Simulation summary

A substitutional As impurity at the S site (As_S) (next to 3 Nb) in NbS₂Se₂Ta in P3m1 (12.5% As-doped) was studied in optB88-vdW, where its electronic density of states near the Fermi level (within about 0.4 eV) equals 0.648 states/eV per atom.

Within LDA, a HfN₃TiZr(010) slab in Imm2 (4.5 Å thick) is found to have a workfunction of 2.48 eV.

Within LDA, a neutral O vacancy (V_O) (site 2 of 2) in CO₄Si in C222₁ (24-atom supercell, referenced to the pure elements) (remark: doubtful: it includes the strain energy of another functional's geometry) is found to have a defect formation enthalpy ΔHf of 4.93 eV.

zinc-blende Si₀.₅Ge₀.₅ was studied in HSE06@PBE, where its calculated minimum direct band gap equals 2.504 eV.

a CoFe₄Pt₅(110) slab in P4/mmm (3.8 Å thick) was studied in PBEsol, where its total magnetic moment per atom equals 1.71 μB/atom.

A 2D form of ordered In₀.₅Ga₀.₅Se in C2/m (4-layer) was studied in HSE06@PBE, where its electron affinity (EA) equals 4.18 eV.

Within WC, BRe₂ in I4/mcm is found to have an electronic density of states near the Fermi level (within about 0.2 eV) of 0.424 states/eV per atom.

Within PBEsol, As₃GaIn₄P₂ in Cm is found to have a lattice parameter along the a axis of 7.251 Å, a b-axis lattice constant of 4.186 Å and a lattice constant c of 17.28 Å.

A neutral Pt vacancy in L12 Pt3Pb in Pm-3m (32-atom cell) was studied in r2SCAN, where its electronic density of states near the Fermi level (within about 0.4 eV) equals 0.298 states/eV per atom.

Bi₃SbTe₆ in Cm was studied in PBE+D3(BJ), where its enthalpy of formation equals -0.20 eV/atom.

Within PBE, the (11-20) surface of PbSnSSe in P3m1 (6.2 Å film) is found to have an electron affinity (EA) of 4.12 eV.

Br₃Ca₂P₃Si₂ in Cm was studied in PET-OMat-S (machine-learned potential), where its maximum zone-centre vibrational frequency of the computational cell equals 499.8 cm⁻¹.

an ordered HgSe₀.₅Te₀.₅(112̄0) slab in R3m (4.5 Å thick) was studied in HSEsol, where its VBM depth below vacuum equals 5.66 eV.

A neutral Al vacancy in cubic Laves phase LuAl2 in Fd-3m (24-atom cell, Al-rich) was studied in PBEsol, where its defect formation enthalpy ΔHf equals 2.09 eV.

an AsGa₃PSb(010) slab in Cm (6.2 Å thick) was studied in r²SCAN+D3(BJ), where its electron affinity (EA) equals 4.71 eV.

Within PET-OMat-S (machine-learned potential), the (110) surface of TiVFe2 in P4/mmm (6.1 Å film) is found to have an E_surf of 2.37 J/m^2.

a CrCuS₂(112̄0) slab in R3m (3.5 Å thick) was studied in PBEsol, where its total magnetic moment per atom equals 0.75 μB/atom.

Within PBEsol, GaO₃Y in R3̄c is found to have a mean clamped-ion dielectric constant of 4.638, a direction-averaged n(0) of 2.154 and a birefringence (ne − no) of -0.079.

AlAs₂In₃Sb₂ in Pmm2 was studied in PBE, where its average bond length from As to its 4 closest atoms equals 2.671 Å.

a GeNiTi(100) slab in Pnma (9.2 Å thick) was studied in PBE (remark: doubtful: it includes the strain energy of another functional's geometry), where its E_surf equals 2.43 J/m^2.

AgCo₅Pd in P2₁/m was studied in r²SCAN+rVV10, where its electronic density of states near the Fermi level (within about 0.4 eV) equals 0.861 states/eV per atom, its degree of spin polarisation around EF equals -67.32 % and its maximum spin magnetic moment on a single atom equals 2.040 Bohr magnetons.

a marcasite-type RuSb₂(010) slab (16.7 Å thick) was studied in r2SCAN, where its average nearest-neighbor distance equals 2.613 Å, its extent of the slab's atomic coordinates along the surface normal equals 15.44 Å and its min. internuclear distance equals 2.508 Å.

Within LDA, a substitutional Cl impurity at the O site (Cl_O) (next to 4 Ti) in Hf₃N₄O₆Ti₃ in Amm2 (8.33% Cl-doped) (remark: doubtful) is found to have a net spin magnetic moment per cell of 0.215 Bohr magnetons and a maximum spin magnetic moment on a single atom of 0.035 Bohr magnetons.

Within r2SCAN, a NiPdZn₂(110) slab in Pmmm (8.6 Å thick) is found to have an electronic density of states near the Fermi level (within about 0.2 eV) of 0.373 states/eV per atom.

A 2D form of Ge₆S₃Se₅Sn₂ in Pm (2-layer) was studied in rev-vdW-DF2 (remark: doubtful: the reference from which the result counts may be unsound), where its VBM depth below vacuum equals 4.87 eV.

Within PBE, an As₂Zr(001) slab in Pnma (13.7 Å thick) is found to have an average nearest-neighbor distance of 2.680 Å, an extent of the slab's atomic coordinates along the surface normal of 12.37 Å and a min. internuclear distance of 2.592 Å.

Within PET-OMAD-S (machine-learned potential), ordered Cd₀.₈Zn₀.₂S in Cm is found to have a volume of 23.5 Å^3/atom.

Within PBE, a NiPdSi₂(100) slab in P2₁ (4.5 Å thick) is found to have an electronic density of states near the Fermi level (within about 0.2 eV) of 0.439 states/eV per atom.

a CGe₂K₂S(112̄0) slab in P3m1 (7.0 Å thick) was studied in PBEsol+D3(BJ), where its VBM depth below vacuum equals 1.60 eV.

CdPb₄S₄Se in Cm was studied in PBE (remark: doubtful: it includes the strain energy of another functional's geometry), where its enthalpy of formation equals -0.59 eV/atom.

an Al₄CuRu(101) slab in P4/mmm (13.4 Å thick) was studied in PBE, where its workfunction equals 4.33 eV.

Within PBEsol, the (110) surface of TiWGe2Si2 in F222 (8.2 Å film) is found to have an E_surf of 2.12 J/m^2.